Simulation summary

α-cristobalite SiO2(101) with 4.9 single silanols per nm², etch step (*O)3Si(CH3) + Cl(g) → (*O)3Si(CH2•) + HCl(g) (Cl• taking H), 1.63 nm² cell
functional: HSE06-D3(BJ)//r2SCAN+rVV10 with a CCSD(T) cluster correction
remark: not checked against measurements; without the halogen atom's spin-orbit coupling
energy of adsorption before reaction (negative = favourable): 0.01 eV
net energy change from isolated reactants to isolated products: 0.13 eV